Calculated properties

formula; space group; system; functional; remark; total energy with respect to the P-6m2 configuration with 50% unlike-atom pairs [meV atom⁻¹]
hexagonal ordered Hf0.5Zr0.5CuGa; P-6m2, no. 187; P-6m2 site ordering, fraction of unlike pairs = 25%; r2SCAN+rVV10; doubtful: the cells may differ in a second way, such as a distortion that only some of them made, so their differences needn't come from the stated change; -12.39